Computed values

[HSE06] Mn3Sc3Se8 (R-3m): computed band gap = 0.52 eV
[r2SCAN] NaBeInCl4 (P2_1/m): r2SCAN gap without the coupling = 3.94 eV
[r2SCAN+rVV10] CuUSn2S5 (Cmc2_1): formation energy = -0.87 eV per atom
[r2SCAN] Ag3Au12In (P-6m2): mean Bader charge (Ag) = 0.29 e, mean Bader charge (Au) = -0.15 e, mean Bader charge (In) = 0.94 e